Within B2GP-PLYP-D3(BJ)//ωB97X-D3(BJ), the gas-phase dissociative electron attachment e⁻ + GeMe(OMe)3 → GeMe(OMe)2 + OCH3⁻ (remark: not checked against measurements) is found to have an Eth (thermochemical, 0 K) of 2.51 eV. Within PBE0-D3(BJ)//ωB97X-D3(BJ), the gas-phase dissociative ionization e⁻ + SbH2(SiMe3) → SbH(SiMe3) + H⁺ + 2 e⁻ (remark: not checked against measurements) is found to have an Eth (thermochemical, 0 K) of 16.34 eV. Within ωB97M-V//ωB97X-D3(BJ), the gas-phase ion-pair formation e⁻ + SH(NMe2) → S(NMe2)⁺ + H⁻ + e⁻ (remark: not checked against measurements) is found to have an Eth (thermochemical, 0 K) of 9.86 eV. the gas-phase ion-pair formation e⁻ + TiF4(py) → TiF3(py)⁺ + F⁻ + e⁻ (py: pyridine) was studied in PBE0-D3(BJ)//ωB97X-D3(BJ) (remark: not checked against measurements), where its Eth (thermochemical, 0 K) equals 8.56 eV. the gas-phase electron-impact dissociative ionization NiHI + e⁻ → I⁺ + NiH + 2e⁻ was studied in CCSD(T)//ωB97X-D3(BJ) (remark: not checked against measurements; includes a large, rough spin-orbit shift), where its Eth (thermochemical, 0 K) equals 12.40 eV. the gas-phase dissociative ionization e⁻ + InF3(PMe3) → InF3 + PMe3⁺ + 2 e⁻ was studied in r²SCAN-D4//ωB97X-D3(BJ) (remark: not checked against measurements), where its Eth (thermochemical, 0 K) equals 9.20 eV. the gas-phase dissociative electron attachment e⁻ + BMe2(OH) → BMe(OH) + CH3⁻ was studied in r²SCAN-D4//ωB97X-D3(BJ) (remark: not checked against measurements), where its Eth (thermochemical, 0 K) equals 4.20 eV. Within PBE0-D3(BJ)//ωB97X-D3(BJ), the gas-phase dissociative ionization e⁻ + SiMe2F(NHSiMe3) → SiMe2F⁺ + NHSiMe3 + 2 e⁻ (remark: not checked against measurements) is found to have an Eth (thermochemical, 0 K) of 11.75 eV.